Computed values

When the (210) surface plane of Ba₂MnUO₆ in Fm3̄m, #225 (O (out of MnUO₄) termination above Ba₂O (out of Ba₂O₂) and MnUO₄, from the bulk band edges) is calculated with r2SCAN+U, the ionisation energy is 3.67 eV.
When the (100) surface of MnV4Se8 in F-43m (ending in 2 Se over 2 Se and 2 V, from the bulk band edges) is calculated with DFT (r2SCAN), the ionisation energy is 5.53 eV.
When the (011̄1) surface plane of Mg₂ZnSb₂ in P3m1, #156 (Sb termination above Zn, from the bulk band edges) is calculated with DFT (r2SCAN), the ionisation energy is 5.15 eV.
When the (314̄2) surface plane of Sr₆YGa(BO₃)₆ in R3̄, #148 (Sr (out of Sr₃B₃O₄) termination above O, half a plane of O, half a plane of O, Sr₂B₃O₄ (out of Sr₃B₃O₄) and 2 O, from the bulk band edges) is calculated with DFT (r2SCAN), the ionisation energy is 5.81 eV.
When the (001) surface plane of bowieite (Rh₂S₃) (half a plane of S termination above S and Rh, from the bulk band edges) is calculated with DFT (r2SCAN), the ionisation energy is 5.88 eV.
When the (110) surface of SmBS3 in Pna21 (ending in B over 2 S, from the bulk band edges) is calculated with hybrid DFT (HSE06) (remark: 4f levels left out), the ionisation energy is 6.98 eV.
We ran r2SCAN+rVV10 on the (010) surface plane of Ba₂SmInSe₅ in Cmc2₁, #36 (Se termination above InSe, from the bulk band edges) (remark: 4f levels left out) and found that its ionisation energy is 6.06 eV.
When the (010) surface plane of Sr₃CaCu₄O₈ in Pmmm, #47 (half a plane of Cu₄O₄ termination above Sr₃CaO₄, from the bulk band edges) is calculated with DFT (r2SCAN), the ionisation energy is 5.19 eV.